Ti3IrPdIn3 (P-6), Mo substituting for Ti, 1 in 9; HSE06; substitution energy 1.7 eV
geikielite (MgTiO3), (10-11)-oriented surface, t_film = 16.7 Å; TASK; computed band gap E_g 4.4 eV [experiment: bulk MgTiO3 (R-3): band gap = 3.7 eV (298 K)]
Ti3Ni2 (P4/mmm), (110) surface, 8.4 Å film; PBEsol; WF 3.9 eV
K3InBr4 (100) surface (I4/mmm), t_film = 13.1 Å; HSE06; computed band gap E_g 3.6 eV